Ta2CN in P3m1, trigonal was studied in HSE03, where its near-Fermi-level density of states (DOS, window half-width ≈ 0.2 eV) equals 0.479 states/eV per atom and its average Fermi velocity equals 4.188 10⁵ m/s.
Ti2MoZr6N3 in C2/m (-1% uniaxial strain along [010]) was studied in DFT-HSE06, where its calculated energy gap equals 0.00 eV.
ScAlSi in P-62m, hexagonal was studied in DFT-PBEsol, where its near-Fermi-level density of states (DOS, window half-width ≈ 0.2 eV) equals 0.427 states/eV per atom, its isotropic shear modulus μ (Hill approximation) equals 65.33 GPa, its modulus of elasticity (Hill average) equals 161.4 GPa, its elastic tensor component C11 equals 190.8 GPa, its elastic tensor component C12 equals 66.02 GPa and its elastic tensor component C13 equals 63.69 GPa.
InCdBiCl6 in P312 was studied in DFT-r2SCAN, where its average volume per atom equals 32.0 Å³/atom.
LiCd2InSe2S2 in Fmm2, orthorhombic was studied in rMS-RPBEl, where its hole effective mass (harmonic mean over directions) equals 0.460 mₑ.
Within rVV10, TiSTe in P-6m2, hexagonal is found to have an average volume per atom of 23.4 Å³/atom.
FePtAl2 in P4/mmm, tetragonal was studied in DFT-PBEsol, where its min. optical phonon freq. at Γ (imag. as negative) equals 136.0 cm⁻¹.
Within DFT-PBEsol, Na2CuAg3Cl6 in C2, monoclinic is found to have an incompressibility of 22 GPa.
MgLaPtGe2 in I-4m2 was studied in DFT-HSE06, where its average volume per atom equals 19.9 Å³/atom.
Within MACE-MPA-0 (machine-learned potential), CaAu2AgZn2 in P-3m1, trigonal is found to have an elastic tensor component C44 of 21.74 GPa, a Poisson's ratio (Voigt–Reuss–Hill average) of 0.322, a polycrystalline longitudinal sound velocity of 3.057 km/s, a polycrystalline transverse sound velocity of 1.568 km/s and a θD from the mean sound velocity of 193.2 K.
Hf2GaSb3 in P-4m2, tetragonal (at 4.5 GPa) was studied in TPSS, where its near-Fermi-level density of states (DOS, window half-width ≈ 0.2 eV) equals 0.351 states/eV per atom.
Within DFT (LDA), D0c Pt3Al is found to have a near-Fermi-level density of states (DOS, window half-width ≈ 0.4 eV) of 0.508 states/eV per atom.
Within vdW-DF2, PbCdSe2 in R3m is found to have an enthalpy of formation of -0.54 eV/atom.
Within DFT (LDA), MgYCuGa in F-43m is found to have an average volume per atom of 17.8 Å³/atom.
Cu2GaSi in P4/mmm, tetragonal was studied in DFT-PBEsol (remark: doubtful), where its average Fermi velocity equals 8.936 10⁵ m/s.
Within HSE12s, Y3As2 in R-3m (remark: without LO-TO splitting) is found to have a highest Γ-point phonon frequency of 209 cm⁻¹.